Computed values

## gas-phase reaction MoOCl4 → MoOCl3 + Cl
ωB97M(2)//PBE0-D3(BJ) results
BDE at 298 K: 202.8 kJ mol⁻¹

## HfF4(100) with one added HfF4 unit, ligand transfer F* + SiHCl(CH3)2 → Cl* + SiHF(CH3)2, which hands Cl to the added Hf atom (originally bonded to 6 F), 1.52 nm² cell
transition-state theory on RPBE//r²SCAN+rVV10 results
remark: r2SCAN+rVV10 missed its lab check on barriers
base-10 logarithm of the forward rate per unoccupied site in s⁻¹, from the gas at 1 Torr, 150 °C: -9.9
base-10 logarithm of the forward rate per unoccupied site in s⁻¹, from the gas at 1 Torr, 250 °C: -8.0
base-10 logarithm of the forward rate per unoccupied site in s⁻¹, from the gas at 1 Torr, 350 °C: -6.6

## 4H-silicon carbide in P63mc, #186, Rh interstitial, total magnetic moment 1 μB for q = +2 and 2 μB for q = +1
HISS results
remark: the spin is unsure; the carrier changes its orbital on the way; from an extrapolated curve; such barriers missed their lab check, and real ones can be far lower
height of the crossing point above the initial-state minimum in the configuration coordinate diagram, hole capture at q = +1: 0.31 eV

## amorphous Ga2O3, Ga atom (neighbours O at 1.85, 1.87 and 1.91 Å; nearest metal Ga at 2.93 Å; 1.68 Å from the defect) with the most spin in its sphere at an O vacancy (charge +1; the missing O was bonded to 3 Ga; nearest metals Ga at 1.7 Å, Ga at 2.1 Å, Ga at 2.4 Å, Ga at 2.6 Å and Ga at 3.3 Å)
LAK on r²SCAN geometries results
remark: not checked against measurements; a learned potential made the glass; the isotropic part lacks core polarization; this form is never the stable one in HSE06
isotropic hyperfine coupling a_iso of gallium-69: 3001 MHz
principal value of A(⁶⁹Ga) with the smallest magnitude: 2916 MHz
principal ⁶⁹Ga hyperfine coupling constant of intermediate magnitude: 2919 MHz
gallium-69 principal hyperfine parameter A of largest magnitude: 3167 MHz

## w-Al0.67Sc0.33N with 2.08% P on the anion sublattice, zero stress, one Al32Sc16PN47 special quasirandom structure (SQS)
r²SCAN+rVV10 results
remark: this method missed its lab check
ε∞ (E ⊥ c): 5.07
optical dielectric constant along the c-axis: 5.36

## beta-silicon nitride, N-on-Si antisite defect, charge +2, Cs symmetry, local vibrational mode: the highest of 4
PBEsol at r²SCAN's lattice results
harmonic wavenumber ν̃: 1198 cm⁻¹

## [Hf(NH3)(OH)2(H2O)5]²⁺ complex in water, dodecahedral ligand environment, total spin 0
B3LYP-D4/C-PCM with 12 explicit outer waters results
average Hf–NH3 bond length: 2.373 Å
d_avg(Hf–OH): 2.072 Å
mean Hf–O(aqua) distance: 2.304 Å
number of solute–outer water hydrogen bonds with the solute as donor: 11
count of accepted hydrogen bonds from outer-sphere water: 3

## InF3(01-12) surface, reaction In(HCOO)3* → In vacancy + In(HCOO)3(g) at a top In atom (originally bonded to 6 F), 1.17 nm² surface cell
RPBE//r²SCAN+rVV10 results
remark: not checked against measurements; a state may be metastable
energy to desorb the etch product: 1.79 eV

## atomic H on O-precovered Mo(110) (8.0 O/nm²), surface cell area 1.12 nm²
optB88-vdW//rev-vdW-DF2 results
remark: the same calculation in rev-vdW-DF2 missed its lab check on clean surfaces
formation energy E_f with respect to gaseous H2: -0.41 eV
adsorption energy difference from the bare surface (positive if weaker): 0.26 eV

## fluorinated monoclinic ZrO2(-111), with 18.0 F per nm², etch step HBr(g) → Br (on 1 Zr) + H (on 1 O) (HBr splitting its H-Br bond, starting over Zr and O), 1.33 nm² cell
HSE06-D3(BJ)//r²SCAN+rVV10 results
remark: not checked against measurements; the surface is metastable, as it has a lower form
energy of adsorption before reaction (negative = favourable): -0.40 eV

## ligand-exchange pathway from WOCl4 + Al(C2H5)3 to WO(C2H5)Cl3 + Al(C2H5)2Cl in the gas phase
transition-state theory with Eckart tunneling on PBE0-D3(BJ)//ωB97X-D3(BJ) results
remark: not checked against measurements; overstated, as the saddle lies below the reactants
log10 of the high-pressure-limit rate constant (cm³ molecule⁻¹ s⁻¹) at 100 °C: -13.7
log10 of the high-pressure-limit rate constant (cm³ molecule⁻¹ s⁻¹) at 200 °C: -14.2
log10 of the high-pressure-limit rate constant (cm³ molecule⁻¹ s⁻¹) at 300 °C: -14.5
log10 of the high-pressure-limit rate constant (cm³ molecule⁻¹ s⁻¹) at 400 °C: -14.7

## Cs-atom interstitial in amorphous SiCN:H film material with hydrogen concentration of 39 at.%, charge +1, Fermi level at the gap centre, ⟨lowest-energy site⟩ averaged over the simulation cells
r²SCAN+rVV10 on r²SCAN geometries results
remark: not checked against measurements; the glass is a bond-switching model; the glass settled further in some cells
solution energy referenced to bulk Cs: -1.14 eV
solution energy (atomic Cs reference): -1.91 eV